Task: estimate the GGA-PBE result for the (110) surface of zinc-blende CdTe in F-43m (9.2 Å film).
Answer: CBM depth below vacuum 3.74 eV
In experiments on CdTe (zinc blende, F-43m), the electron affinity is 4.28 eV (300 K).

Q: What does LDA give for the point defect Ta_Hf[0] in Ta2HfC3 in P-3m1, #164 (24-atom supercell)?
A: The electronic DOS in a window of about ±0.4 eV centered on the Fermi energy is 0.305 states/eV per atom.

Q: What does r²SCAN give for FeSb2 (0 0 1) in Pnnm, #58 (t_film = 6.2 Å) (remark: doubtful: it includes the strain energy of another functional's geometry)?
A: The γ_surf is 1.24 J/m².

Task: estimate the HSE06@PBE result for CaF2 (0 1 0) in Pnma, #62 (t_film = 8.9 Å).
Answer: ionization energy 9.49 eV
As measured, CaF2 (Fm-3m) has an ionisation energy of 11.96 eV (printed as work function, Fermi energy plus half the gap).